When an O vacancy with 2 of its neighboring O swapped for 2 N, near the a-La<sub>2</sub>O<sub>3</sub>/a-SiO<sub>2</sub> interface (within non-crystalline La<sub>2</sub>O<sub>3</sub>, 1.8 Å from interface no. 1) is calculated with HISS (remark: one site in one model; the defect moves or rebonds away from this site; a lower structure may be missing; involves a charge at which two N have bonded as N2 or its anion; includes a wider rearrangement of the stack; an unsure charge correction; not checked against measurements), the passivation reaction energy, atom exchange with N<sub>2</sub> and O<sub>2</sub> molecules, negative for an exothermic reaction, with the Fermi level at mid-gap of amorphous La<sub>2</sub>O<sub>3</sub> is 6.54 eV.
We ran binary-encounter-Bethe (BEB) theory on G0W0 levels//ωB97X-D3(BJ) on gaseous BrO2 (name: bromine dioxide) (remark: not checked against measurements) and found that its ionization rate constant K<sub>iz</sub> for Maxwellian electrons at T<sub>e</sub> = 2 eV is 8.8e-17 m³/s, its ionization rate constant K<sub>iz</sub> for Maxwellian electrons at T<sub>e</sub> = 3 eV is 8.8e-16 m³/s, its ionization rate constant K<sub>iz</sub> for Maxwellian electrons at T<sub>e</sub> = 5 eV is 6.7e-15 m³/s and its ionization rate constant K<sub>iz</sub> for Maxwellian electrons at T<sub>e</sub> = 10 eV is 3.9e-14 m³/s.